Simulation summary

HSE06 predicts that LiCaAs in Pnma, no. 62 has a theoretical least direct gap of 1.83 eV, a density of 3.29 g/cm³ and an energy above competing phases of -81 meV/atom.

r2SCAN gives Rb2TeBr6 in I4/m an energy of formation of -1.19 eV per atom.

r2SCAN predicts that AsSe2 in C2, no. 5 has a density of 4.46 g/cm³, an energy above competing phases of 13 meV/atom and a cohesive energy of 2.75 eV/atom.

r²SCAN+rVV10 gives Ti3Zn2Ga in Cmmm, no. 65 a theoretical band gap of 0.00 eV.

r2SCAN predicts that TlSr2IrO6 in P-1, no. 2 has an energy of formation of -1.78 eV per atom.

r2SCAN gives Fe3Ni13 in P-6m2, no. 187 a volume of 10.8 Å³ per atom.

r2SCAN gives the FeCo5Ga2(113) surface in P4/mmm, no. 123 a surface energy of 2.31 J/m².

r2SCAN predicts that Lu2Fe2Cl in P63/mmc, no. 194 has an energy of formation of -0.62 eV per atom.

r²SCAN+rVV10 predicts that KCrS2 in R-3m, no. 166 has an energy of formation of -1.28 eV per atom.

r2SCAN gives Sr3Ga2O6 in C2/c, no. 15 an energy of formation of -2.48 eV per atom.

r2SCAN gives the Ni4Ir(101) surface in I4/m, no. 87 a work function of 4.60 eV.

r2SCAN gives Heusler LiNi2Ge a density of 7.38 g/cm³, an energy above competing phases of 7 meV/atom, a cohesive energy of 4.00 eV/atom and a states at Fermi level of 0.63 per eV per atom.

r²SCAN+DMFT at 600 K with a fixed double counting, paramagnetic predicts that Fe5Al4Si in P4/mmm, no. 123 has a paramagnet's gap by DMFT of 0.0 eV, a largest instantaneous local moment along one axis by DMFT of 1.89 μB and a lasting local moment by DMFT of 1.11 μB.

HSE06 predicts that KTaOCl4 in C2, no. 5 has a theoretical band gap of 4.32 eV.

HSE06, on rev-vdW-DF2's cells predicts that PdThTe2 in P3m1 has a change in the HSE06 band gap for 1% of stretch in the plane of 9.4 meV.

r2SCAN predicts that Cr2Rh3 in I4/mmm, no. 139 has a bulk modulus of 201 GPa.